Computed values

Crystal; Case; Method; Remark; Al 2p3/2 BE (vs. E_F, one-point calibration to experiment) [eV]; Al 2p3/2 core-level shift with respect to the substrate line [eV]; Al 2p3/2 initial-state shift vs. the substrate line [eV]; Final-state contribution to the Al 2p3/2 core-level shift relative to the substrate peak [eV]
pristine Al(111); "surface Al atom (bonded to 8 Al, and to W of the adsorbate; 0.1 Å below the adsorbate-free surface's top heavy atom) beside the adsorbed product of the step WCl4* → WCl3* + Cl* (earlier: WCl5 dissociates at its bond to Cl), adsorbate coverage of 0.91 per nm²"; r2SCAN ΔSCF on r2SCAN+rVV10 geometries; "its lab check passed, but had no case like this; the product may have lower forms"; 72.24; -0.41; -0.50; 0.09